First-principles data

| Formula | Symmetry | Functional | ħω_p [eV] | Fermi velocity v_F (rms) [×10⁵ m/s] | Resistivity–mean free path product (ρλ) [×10⁻¹⁶ Ω m²] | Smallest principal plasma frequency [eV] | Largest intraband plasma frequency [eV] | ρλ along the most favorable axis [×10⁻¹⁶ Ω m²] |
|---|---|---|---|---|---|---|---|---|
| tetragonal Mg3Ag13 | #99 | r²SCAN | 7.23 | 11.8 | 11.5 | 6.41 | 7.60 | 10.6 |